We ran ωB97X-D3(BJ) on gas-phase protolytic ligand exchange between Al(CH3)3 and (CH3)2NNH2 forming Al(CH3N(CH3)NH)(CH3)2 and CH4 and found that its interatomic distance R(Al-N) of the newly created bond in the first product is 1.84 Å, its Mayer's bond order for the new aluminum-nitrogen bond in the first-listed product is 1.35, its first product's Hirshfeld charge on aluminum is 0.50 e, its distance between the newly bonded H and C atoms in the second product is 1.10 Å and its Mayer's bond order for the new hydrogen-carbon bond in the second-listed product is 1.00.

We ran B3LYP-D4/C-PCM on the first intermediate in the aqueous oxidation of the Al-N bond of AlCl2(H2O)-NH2 (a cluster model of AlN) by Br2 (3 further explicit waters, etchant at 1 mol/L, multistep oxidation; at this point: with the bond whole and no new group other than water on the metal) and found that its d(Al–N) for the bond to the leaving group is 2.020 Å.

We ran B3LYP-D4/C-PCM on the second transition state in the aqueous cleavage of the Al-N bond of AlCl2(H2O)-NH2 (a cluster model of AlN) by HBr (3 further explicit waters, etchant at 1 mol/L, its parts already together, a path on which the metal first binds the new group; at this point: Al-N breaks and H transfer) and found that its d(Al–N) for the bond to the leaving group is 2.875 Å and its magnitude of the unstable-mode frequency is 184 1/cm.

When an intermediate of the gas-phase ligand exchange Nb(N(CH3)2)5 + AlH(CH3)2 → NbH(N(CH3)2)4 + Al(N(CH3)2)(CH3)2 (singlet, with both the old and the new bonds) is calculated with ωB97X-D3(BJ), the Al–N separation for the bond created by the reaction is 1.94 Å and the Mayer bond order of the new Al–N bond made by the reaction is 0.63.

We ran ωB97X-D3(BJ) on the reactant complex of the gas-phase ligand exchange SiH(N(CH3)2)3 + Al(CH3)3 → SiH(CH3)(N(CH3)2)2 + Al(N(CH3)2)(CH3)2 (singlet) and found that its Al–N separation for the bond created by the reaction is 2.10 Å and its Mayer bond order of the new Al–N bond made by the reaction is 0.41.

When the gas-phase ligand exchange Al(CH3)2Cl + Si(CH3)3(N(CH3)2) → Al(N(CH3)2)(CH3)Cl + Si(CH3)4 is calculated with ωB97X-D3(BJ), the interatomic distance R(Al-N) of the newly created bond in the first product is 1.76 Å, the Mayer's bond order for the new aluminum-nitrogen bond in the first-listed product is 1.19, the first product's Hirshfeld charge on aluminum is 0.56 e, the distance between the newly bonded Si and C atoms in the second product is 1.88 Å, the Mayer's bond order for the new silicon-carbon bond in the second-listed product is 1.12 and the charge on the silicon centre in the second product by Hirshfeld partitioning is 0.39 e.

When the intermediate in the aqueous cleavage of the Al-N bond of Al(NH2)2(NH3)-NHAl(NH2)2(NH3) (a cluster model of AlN) by H3PO4 (3 further explicit waters, etchant at 1 mol/L, a path on which the metal first binds the new group; at this point: with the bond whole and a new group other than water on the metal) is calculated with B3LYP-D4/C-PCM, the d(Al–N) for the bond to the leaving group is 1.996 Å.

When gas-phase protolytic ligand exchange between AlF3 and (CH3)3CNH2 forming Al((CH3)3CNH)F2 and HF is calculated with ωB97X-D3(BJ), the interatomic distance R(Al-N) of the newly created bond in the first product is 1.75 Å, the Mayer's bond order for the new aluminum-nitrogen bond in the first-listed product is 1.27, the first product's Hirshfeld charge on aluminum is 0.72 e, the distance between the newly bonded H and F atoms in the second product is 0.93 Å and the Mayer's bond order for the new hydrogen-fluorine bond in the second-listed product is 0.97.

We ran ωB97X-D3(BJ) on the product complex of the gas-phase ligand exchange Al(N(CH3)2)3 + Si2H6 → AlH(N(CH3)2)2 + CH3N(CH3)SiH2SiH3 (spin multiplicity 1) and found that its Al-N internuclear distance for the bond broken in going from reactants to products is 2.03 Å, its Al-N MBO (bond broken on reaction) is 0.52, its Si-H internuclear distance for the bond broken in going from reactants to products is 3.47 Å, its Si-H MBO (bond broken on reaction) is 0.00, its Al–H separation for the bond created by the reaction is 1.60 Å and its Mayer bond order of the new Al–H bond made by the reaction is 1.02.

We ran B3LYP-D4/C-PCM on the second transition state in the aqueous cleavage of the Al-N bond of AlCl2(H2O)-NHAl(OH)2(H2O) (a cluster model of AlN) by HF2⁻ (3 further explicit waters, etchant at 1 mol/L, a path on which the metal first binds the new group; at this point: Al-F forms and 2 H transfers) and found that its d(Al–N) for the bond to the leaving group is 1.891 Å, its magnitude of the unstable-mode frequency is 107 1/cm, its forming Al–F bond distance is 2.599 Å and its attack angle relative to the bond to the leaving group is 76 degrees.